formula; space group; system; theory; remark; result
InGaZnO4 in the amorphous phase; -; "Zn atom (neighbours O at 1.95, 1.97 and 2.00 Å; H at 1.63 Å; nearest metal Ga at 2.83 Å; 1.63 Å from the defect) at an O vacancy holding two H (charge 0; as two H on metals; the missing O was bonded to 1 In, 1 Ga and 1 Zn; nearest metals Ga at 1.8 Å, Zn at 2.2 Å, In at 2.3 Å, Zn at 2.8 Å and Ga at 3.6 Å)"; LAK on r²SCAN geometries; "such values missed their lab check; a learned potential made the glass; includes a lasting rearrangement of the glass"; "⁶⁷Zn C_Q 17.7 MHz; quadrupolar asymmetry parameter η_Q 0.46"
bare Ge(001)-2×1 surface; -; "reaction PH3(g) → PH2* + H* (dissociative adsorption; PH2 goes to the Si atom and H to the Ge atom) at the two atoms of one dimer (bare Ge and bare Si), 2.56 nm² surface cell"; HSE06-D3(BJ)//r²SCAN+rVV10; r2SCAN+rVV10 missed its lab check on barriers; "transition-state energy relative to the adsorbed state 0.91 eV; transition-state energy relative to the separated reactants -0.42 eV; E_a,rev 1.49 eV"
alpha-quartz SiO2; -; B_Si-Mg_Si, charge -2, spin 1/2, about C1 symmetry, nucleus: Mg with 4 O at 1.87 to 2.00 Å, part of the defect, 2.0 Å from the atom with the most spin; r²SCAN on HSE06 geometries; -; "C_Q(²⁵Mg) 9.48 MHz; site spin magnetisation (Voronoi-cell integration) -0.002 electrons"
the reaction N2* → 2 N* on Ru(0001) precovered with 11.8 F per nm²; -; 1.02 nm² cell; RPBE//rev-vdW-DF2; not checked against measurements; reaction energy with each species adsorbed separately 0.31 eV
uncovered (111) face of copper; -; "surface Cu atom (bonded to 9 Cu, and to Si of the adsorbate; 0.1 Å above the adsorbate-free surface's top heavy atom; one of 2 alike) beside the adsorbed product of the step SiMe3(NMe2) → SiMe3* + NMe2*, at a coverage of 1.14/nm²"; r²SCAN+rVV10; the product may have lower forms; "d_min(Cu–Cu) 2.45 Å; max. Cu-Cu bond distance 2.56 Å; copper–silicon bond distance to the adsorbate 2.59 Å"
non-crystalline In–Ga–Zn oxide with [In]:[Ga]:[Zn] = 10:1:1; -; In atom (bonded to 5 O at 2.08 to 2.21 Å), melt-quench model no. 1, without defects; HSE06 on r²SCAN geometries; "such values missed their lab check, which had only other elements; a learned potential made the glass"; ¹¹⁵In NMR quadrupolar coupling parameter C_Q -211 MHz
a-Al2O3 with a surface OH coverage of 7.2 per nm²; -; "reaction [C6H6N]* + HfCl4 → Cl* + [C6H6N]HfCl3 at a full inhibitor layer of aniline (bound by aniline + OH* → C6H6N* + H2O; 4.5 per nm²), 1.11 nm² supercell"; rev-vdW-DF2//r²SCAN+rVV10; "not checked against measurements; from a constrained structure, not a true saddle; one patch of a glass that a learned potential made; the constraint may raise the top; the slab has a lower form; the true top may be higher"; "transition-state energy relative to the separated reactants 2.03 eV; ΔE‡ (from the adsorbed state) 2.33 eV"
Pd5GaP; P4/mmm; r2SCAN-optimized geometry; DFT (PBEsol); the lattice has imaginary phonons at 295 K in one or more functionals; "ρ₀λ product along a (constant mean free path approximation) 44.9 ×10⁻¹⁶ Ω m²; product of bulk resistivity and electron mean free path for current along c, with constant mean free path 28.6 ×10⁻¹⁶ Ω m²; product of bulk resistivity and electron mean free path ρ_0λ (constant λ, conductivity averaged over directions) 37.7 ×10⁻¹⁶ Ω m²"
N2H4 adsorbed on Mo(110) with an Br precoverage of 3.6 nm⁻²; -; surface cell area 1.12 nm²; RPBE//rev-vdW-DF2; the same calculation in rev-vdW-DF2 missed its lab check on clean surfaces; "adsorption energy (negative values indicate binding) -0.82 eV; adsorption energy relative to that on the clean surface (positive = destabilized) 0.09 eV"
gaseous ZrF; -; name: zirconium monofluoride; binary-encounter-Bethe (BEB) theory on Hartree-Fock orbitals with an ωB97M-V threshold; "not checked against measurements; Hartree-Fock's electronic state may differ from DFT's; a ground state's spin is unsure"; "peak electron-impact TICS 6.51 Å²; incident electron energy at maximum ionization cross section 57 eV"
intermediate in the aqueous cleavage of the Si-N bond of SiH(OH)2-NHSiH3 (a cluster model of silicon nitride) by H3PO4; -; "3 further explicit waters, etchant at 1 mol/L, associative path; at this point: adduct"; ωB97M-V/SMD//B3LYP-D4; -; "WBI(Si–N_leaving) 0.39; q_IAO(central Si) 1.60 e; leaving-nitrogen IAO charge -0.94 e"
polar orthorhombic (space group No. 29) Hf0.5Zr0.5O2 co-substituted with Gd (12.5% of cation sites) and Ce (6.25% of cation sites) plus compensating O-site vacancies (3.12% of O sites); -; unstressed, one Hf13Zr13Gd4Ce2O62 special quasi-random structure, single-domain, long axis labelled 1, positive 3 along the polarization relative to the fluorite parent phase; hybrid DFT (HSE06); "not checked against measurements; the polar phase is strongly distorted; a more distorted form of the stress-free polar phase is lower; functionals disagree widely"; e33 piezoelectric coefficient -0.41 C/m²
TaI4 adsorbed on the N-terminated (10-11) surface of ε-TaN; -; -; rev-vdW-DF2; some starts fell apart, so it may be short-lived; "d_min(Ta–N), adsorbate Ta to surface N 2.00 Å; d_min(Ta_ads-Ta_surf) 2.80 Å; d_min(I–Ta), adsorbate I to surface Ta 2.82 Å; longest tantalum-iodine bond length in the adsorbate 3.12 Å"
the aqueous half-reaction [Fe(OH)(H2O)5]²⁺ + e⁻ ⇌ [Fe(OH)(H2O)5]⁺; -; -; ωB97M-V/SMD//B3LYP-D4 with 12 explicit outer waters; the method's mean absolute error on like measurements is 0.19 V; E° vs SHE 0.71 V
c-Si; -; interstitial hafnium (Hf_i) diffusion, path: the lowest for long-range travel, charge 0; DFT (PBEsol); "a change of spin could lower the barrier; the same calculation in r2SCAN missed its lab check"; "migration volume ΔV_m = ∂E_m/∂P 9.3 Å3; minimum ∂E_m/∂ε_biax over orientations, (001) plane, tensile strain positive -78 meV/%; strain derivative of the migration barrier for biaxial strain in the (001) plane (tensile positive), maximum over orientations -41 meV/%; lowest (signed) strain coefficient of the migration energy among orientations, under uniaxial tension along [110] -104 meV/%; largest (most positive) strain coefficient of the migration energy among orientations, under uniaxial tension along [110] 32 meV/%"
Al3Sc; Pm-3m; Cu on Sc's site, rich limits set by the pure elements or spontaneous vacancies, ignoring other compounds; optB86b-vdW on r²SCAN geometries; not checked against measurements; "dissolution energy of Cu from bulk Cu (Al-rich) 0.68 eV; dissolution energy of Cu from bulk Cu (Sc-rich) 2.59 eV"
bare W(110) versus amorphous Si3N4 with 4.3 NH2 and 4.3 NH per nm²; -; "initial uptake of MoF6 after the inhibitor 3-hexyne (100 Pa; a full layer wherever it stays), precursor at 10 Pa"; transition-state theory on r²SCAN+rVV10 (no better than guessing on published processes); "this method missed its lab check on sticking probabilities; first steps on ideal surfaces, not a film's selectivity; one patch of a glass that a learned potential made; the limits are for a further step that takes 1 s or no time; the slab has a lower form; this approach missed its lab check on selectivity; uptake on W(110) is rough"; "lower limit of the common logarithm of the W(110)-to-Si3N4 uptake-rate ratio at 250 °C -3.0; lower limit of the common logarithm of the W(110)-to-Si3N4 uptake-rate ratio at 400 °C -5.2; lower limit of the common logarithm of the W(110)-to-Si3N4 uptake-rate ratio at 550 °C -6.4; maximum log10 ratio of uptake rates, W(110) over Si3N4, at 250 °C (upper bound) 0.2; maximum log10 ratio of uptake rates, W(110) over Si3N4, at 400 °C (upper bound) 1.0; maximum log10 ratio of uptake rates, W(110) over Si3N4, at 550 °C (upper bound) 1.7"
W self-diffusion along the Σ19 (116)[1-10] symmetric tilt grain boundary in bcc W; -; -; RPBE; the same calculation in r2SCAN missed its lab check; "migration activation energy of W monovacancies along [1-10] 1.01 eV; migration activation energy of W monovacancies along [33-1] 1.12 eV; W self-interstitial migration energy along [1-10] 1.29 eV"
oxygen interstitial defect in a-In-Zn-O, In/Zn = 1/1; -; site hosting a peroxo group at defect charge 0, one O having Zn and In neighbors at 2.12 and 2.19 Å respectively, its partner three In at 2.25, 2.34 and 2.55 Å; DFT (r2SCAN); "a learned potential made the glass; not checked against measurements, and a related check on crystals missed; the RPA puts such levels lower in energy; one site in one model; includes a lasting rearrangement of the glass"; transition level ε(2−/0) measured down from the CBM 0.20 eV
SiI2CH3_ads → SiICH3_ads + I_ads on silicon-terminated Mo3Si(110); -; -; RPBE//rev-vdW-DF2; -; forward barrier E_a,fwd, referenced to the adsorbed reactant 0.20 eV
gas-phase dissociative electron attachment e⁻ + Al(acac)3 → Al(acac)2 + acac⁻; -; acac: acetylacetonato; ωB97M-V//ωB97X-D3(BJ); not checked against measurements; reaction threshold energy from thermochemistry at 0 K 1.87 eV
SiGe (F-43m) at a substitutional In doping level of 8.7×10²⁰ cm⁻³ (Si-site dopant fraction x = 3.7%); -; non-SOC calculation, ordered alloy host at its undoped r2SCAN lattice constants, periodic neutral impurity array; HSE06 on r²SCAN geometries; not checked against measurements; "undoped-host L-valley offset E_L − E_c 0.430 eV; shift of the L-point conduction band valley relative to E_C after doping 0.009 eV"
non-crystalline In–Ga–Zn oxide with [In]:[Ga]:[Zn] = 3:1:2; -; O atom (bonded to 2 Ga and 1 Zn at 1.80 to 1.98 Å), melt-quench model no. 1, without defects; DFT (r2SCAN); "such values missed their lab check; a learned potential made the glass"; "¹⁷O QCC (C_Q) -4.96 MHz; quadrupolar asymmetry parameter η_Q 0.58"
the gas-phase ion-pair formation e⁻ + Y(EtCp)3 → Y(EtCp)2⁺ (rearranged) + EtCp⁻ + e⁻; -; -; ωB97M-V//ωB97X-D3(BJ); not checked against measurements; reaction threshold energy from thermochemistry at 0 K 6.68 eV
short-circuited W(110)/Pca2_1-Hf0.5Zr0.5O2(001)/W(110) heterostructure; -; 8 cation planes thick, ordered alloy, bcc W strained to fit the film, abrupt single-domain model, polarization counted from cubic fluorite, with 1/2 O added and 1/2 H added for each outermost cation at its top interface, polarized toward the top interface, planes counted from the interface that the polarization points away from; r²SCAN+rVV10; not checked against measurements; out-of-plane polar offset Δz(cation–anion) at cation plane 8 0.30 Å
monoclinic HfO2(-111) fluorinated to 18.3 F atoms/nm²; -; "surface Hf atom (bonded to 4 F and O, and to C of the adsorbate; 0.2 Å below the adsorbate-free surface's top heavy atom) beside reacted InMe3 (split into C2H6In (on F) and CH3 (on Hf)), at a coverage of 0.76/nm²"; r²SCAN+rVV10; "the surface is metastable, as it has a lower form; other products may be lower"; "shortest Hf–F bond length 1.89 Å; max. Hf-F bond distance 2.26 Å; interatomic distance between bonded Hf and O atoms 2.10 Å; hafnium–carbon bond distance to the adsorbate 2.19 Å"
surface decomposition of SiH2Cl* to SiHCl* + H* on the Si termination of tetragonal-phase MoSi2(112); -; -; rev-vdW-DF2; "this method missed its lab check; no saddle, as the path falls straight to the products"; forward barrier on the proposed reaction coordinate, measured from the adsorbed reactant 0.40 eV
short-circuited Rh(001)/BaTiO3(001)/Rh(001) capacitor with a tetragonal P4mm film; -; 17 cation planes thick, ending in BaO, fcc Rh strained to fit the film, abrupt single-domain model; r²SCAN+rVV10; the same calculation in HSE06 missed its lab check; "φ_Bn at the interface where P points from the electrode into the film 0.36 eV; conduction-band offset from the electrode Fermi level (P toward the interface) 0.73 eV; Φ_p (P pointing away from the interface) 1.87 eV; p-type Schottky barrier with polarisation pointing towards the interface 1.50 eV"
gaseous Ti(NMe2)4(NCMe); -; NCMe: acetonitrile; PBE0-D3(BJ); -; "minimum Ti-N distance from the central atom to a ligand 1.886 Å; maximum centre–ligand Ti–N bond distance 4.673 Å; partial charge on the central Ti from IAO population analysis 1.32 e; Bader charge of the central Ti atom 2.12 e"
Cp(ads) → cyclo[CCHCHCHCH](ads) + H(ads) on NiSi(111) (Ni/Si termination); -; -; RPBE//rev-vdW-DF2; -; forward barrier E_a,fwd, referenced to the adsorbed reactant 1.78 eV
gaseous GaMe2(O2CH)⁻; -; doublet, rearranged, anion of: (formato)dimethylgallium; ωB97X-D3(BJ); -; "minimum Ga-C distance 2.014 Å; minimum Ga-O distance 1.973 Å"
gas-phase dissociative ionization e⁻ + InMe(OMe) → InMe + OCH3⁺ (rearranged) + 2 e⁻; -; -; ωB97M-V//ωB97X-D3(BJ); not checked against measurements; reaction threshold energy from thermochemistry at 0 K 8.97 eV